According to r²SCAN, ZnZr4N3 (space group P6_3/mmc) has an energy width ΔE of the hyperbolic window of 0.00 eV and an absorptive part ε2 of the interband dielectric function averaged from 800 to 2500 nm of 47.
At the r²SCAN level, K2PuO4 (space group I4/mmm) shows a net spin moment of 0.00 μB/atom.
According to r²SCAN+rVV10, C12H8CuN8NiO4 (space group C2/c) has an average Cu Bader charge of 1.20 e, an average Ni Bader charge of 1.28 e, an average C Bader charge of 0.46 e, an average O Bader charge of -1.24 e, an average N Bader charge of -0.49 e and an average H Bader charge of 0.11 e.
According to r²SCAN shifted to the HSE06 gap, Ca2Sn3O8 (space group P6_3mc) has a zero-frequency electronic refractive index of 1.82, an ion-clamped dielectric constant of 3.32, a 589 nm refractive index of 1.85, a long-wavelength Δn of 0.079, a birefringence Δn at 589 nm of 0.083 and an Abbe number (νd) of 37.
According to r²SCAN+rVV10 shifted to the HSE06 gap, C19H15OP (space group P-1) has a photon energy hν at the 1 per micron onset of direct absorption of 3.26 eV, a calculated absorption threshold measured from the band-gap energy of 0.06 eV, a photon energy hν at the 10 per micron onset of direct absorption of 3.34 eV, a 589 nm absorption coefficient due to k-conserving transitions of 0.00 per μm and a photovoltaic efficiency limit of a 0.5 μm film from direct optical transitions of 1.8 %.
At the r²SCAN+rVV10 shifted to the HSE06 gap level, Cs2KLuI6 (space group Fm-3m) shows a zero-frequency electronic refractive index of 1.84, an ion-clamped dielectric constant of 3.37, a 589 nm refractive index of 1.89, an Abbe number (νd) of 22, a photon energy hν at the 1 per micron onset of direct absorption of 4.78 eV and a calculated absorption threshold measured from the band-gap energy of 0.23 eV.
At the r²SCAN with spin–orbit coupling level, RbSrHgBi (space group F-43m) shows a spin splitting of the valence band of 28 meV, an α (VB spin splitting) of 1.1 eV Å, a conduction-electron spin splitting of 62 meV and a spin-splitting coefficient αCB of 1.5 eV Å.
According to r²SCAN+rVV10, C26H22N4O6 (space group P-1) has a distance to the convex hull of 231 meV per atom, an atomization energy per atom of 5.16 eV atom⁻¹ and a theoretical density of 1.54 g/cm3.